## HfNbCN (I41md)
r²SCAN results
mass per unit volume: 10.70 g/cm3
nearest-neighbor distance averaged over all atoms: 2.217 angstrom
unit cell dimension a: 4.508 angstrom
unit cell dimension c: 9.083 angstrom
average Nb-site bond length (6 nearest neighbors): 2.267 angstrom

## tetragonal OSe5W2 (I4/mmm, tetragonal)
r²SCAN results
mass per unit volume: 6.159 g/cm3
nearest-neighbor distance averaged over all atoms: 2.256 angstrom
unit cell dimension a: 6.997 angstrom
unit cell dimension c: 8.574 angstrom
average distance from O to its 2 nearest neighbors: 1.911 angstrom
average distance from Se to its 2 nearest neighbors: 2.463 angstrom

## orthorhombic Ce2Ru2Zn (Immm, orthorhombic)
r²SCAN results
mass per unit volume: 9.255 g/cm3
nearest-neighbor distance averaged over all atoms: 2.660 angstrom
unit cell dimension a: 4.417 angstrom
unit-cell edge length b: 5.836 angstrom
unit cell dimension c: 7.624 angstrom
average Ce-site bond length (15 nearest neighbors): 3.242 angstrom

## tetragonal GeNbSi3W (P4/mmm, tetragonal)
r²SCAN results
mass per unit volume: 8.348 g/cm3
nearest-neighbor distance averaged over all atoms: 2.635 angstrom
unit cell dimension a: 3.261 angstrom
unit cell dimension c: 16.22 angstrom
average Nb-site bond length (10 nearest neighbors): 2.709 angstrom